Task: estimate the an optimally tuned hybrid with spin-orbit coupling result for rhombohedral PbTiB2O6 (R-3, No. 148).
Answer: theoretical band gap 4.67 eV

Task: estimate the DFT-LDA result for Ni2NbSn (Fm-3m).
Answer: bulk modulus 207 GPa

Q: What does r²SCAN give for Bi2Al4O9 (Pbam)?
A: The hole self-trapping energy is 0.55 eV and the depth of the self-trapped hole's level is 1.73 eV.

Task: estimate the GGA-PBEsol result for cubic Ga15Cu32Sc16N (Im-3m, No. 229).
Answer: density 7.04 g/cm³, energy above competing phases 117 meV/atom and states at Fermi level 0.39 per eV per atom

Q: What does r2SCAN+rVV10 give for AgNbO3 (Cmcm)?
A: The net magnetic moment is 0.00 μB per atom.

Q: What does r²SCAN give for tetragonal PbPt6Hf (P4/mmm, No. 123)?
A: The density is 19.38 g/cm³, the energy above competing phases is 16 meV/atom, the cohesive energy is 6.07 eV/atom and the states at Fermi level is 0.22 per eV per atom.

Q: What does r²SCAN give for orthorhombic Y3O4Cl (Cmcm, No. 63)?
A: The shear modulus is 32 GPa and the Young's modulus is 87 GPa.

Q: What does r²SCAN give for the (11-23) rhombohedral In2AgNa2 surface (R-3m, No. 166)?
A: The work function is 2.86 eV.